DFT results

InLiO [No. 123]
functional: PBE
near-Fermi-level density of states (DOS, window half-width ≈ 0.2 eV): 0.159 states/eV per atom
average band velocity magnitude at EF: 7.544 10⁵ m/s

Cd2SnZnO4 [No. 6]
functional: r2SCAN+D3(BJ)
remark: doubtful: the gap is so narrow that the bands may be inverted
effective mass of electrons: 0.35 m_0